First-principles data

a free-standing (111) slab of polar orthorhombic (Pca21) Hf₀.₅Zr₀.₅O₂ with 5 cation layers (polar axis: c, ordering: alternate Hf/Zr planes, surface substitution: O → NH, count on each face: 4 per 45 Å² cell) was studied in one-shot HSE06 on r2SCAN+rVV10 orbitals and geometries (remark: not checked against measurements; sensitive to the arrangement of H; the k-mesh can miss a band edge), where its ionisation energy of the positively polarised face equals 4.20 eV, its ionisation energy I of the surface with negative bound charge equals 5.92 eV, its depth of the conduction band minimum below the vacuum level of the positive polar face equals 0.85 eV, its electron affinity (negative polarization face) equals 2.56 eV and its calculated E_gap (counting any surface states) equals 3.4 eV.